rhombohedral Ga₃VO₇ (R3m), +2% (112̄0) biaxial strain by DFT (PBEsol) -> lowest zone-centre optic mode frequency (negative when imaginary) 43.12 1/cm, relative permittivity ε_r (electronic contribution, averaged over directions) 4.253, polarization-averaged long-wavelength refractive index 2.062
rhombohedral Co₂Ag₃ (R3̄m) by DFT (r2SCAN) -> lowest zone-centre optic mode frequency (negative when imaginary) 42.76 1/cm
monoclinic Rh₃PtGa₂ (P2/m) by DFT (r2SCAN) -> lowest zone-centre optic mode frequency (negative when imaginary) 62.22 1/cm
hexagonal TiVC₂ (P6₃/mmc) by MACE-MPA-0 (machine-learned potential) -> lowest zone-centre optic mode frequency (negative when imaginary) 178.0 1/cm